Computed values

[HSE06 hybrid DFT] L21 ScPd₂In, (110) facet, 9.2 Å film: density of states within about 0.2 eV of the Fermi level = 0.342 states/eV per atom
[r2SCAN meta-GGA] LaPdGaAl₂, thin (100)-oriented layer, about 9 Å thick ({100} on the underlying tetragonal axes), with Si for the outermost Al: density of states within about 0.2 eV of the Fermi level = 0.488 states/eV per atom
[PBEsol+D3(BJ)] AuSnBi2 (Pmmn), (100) surface, 3.9 Å film (remark: doubtful): density of states within about 0.2 eV of the Fermi level = 0.538 states/eV per atom
[r2SCAN meta-GGA] Rb2SiH5F (I4mm), (100) surface, 8.6 Å film: surface energy = 0.23 J/m²
[r2SCAN meta-GGA] Ti₄ZnGeC₂ (P6̄m2, No. 187): density of states within about 0.4 eV of the Fermi level = 0.462 states/eV per atom
[GGA-PBEsol] La4In3GaO12 (P-1) (remark: doubtful): hole mass (harmonic mean over directions) = 2.570 m_e
[WC] BaHfAs₂ (P6₃/mmc, No. 194), neutral V(Hf) center, 32-atom cell, from the pure elements (remark: doubtful: it includes the strain energy of another functional's geometry): formation energy = 5.39 eV
[HSE06 hybrid DFT] ScHf₆N₈ (Fm3̄m, No. 225), neutral V(Hf) center, 30-atom cell: density of states within about 0.4 eV of the Fermi level = 0.076 states/eV per atom
[HSE06+D3] ZrSe2 (R-3m), sheet, 1 layer: electron effective mass = 0.38 electron masses
[GGA-PBEsol] YZr₄Ru₅ (P4/mmm, No. 123): density of states within about 0.2 eV of the Fermi level = 0.292 states/eV per atom
[MACE-MPA-0 (machine-learned potential)] Fe₂Ir₄Pt₃ (C2/m, No. 12) (remark: not the ground state): formation energy = -0.03 eV per atom
[r2SCAN+D3(BJ)-ATM] Mg₂Ag₂In (P4/mbm, No. 127), Zn(In) center, 1 in 6 (remark: doubtful): density of states within about 0.4 eV of the Fermi level = 0.245 states/eV per atom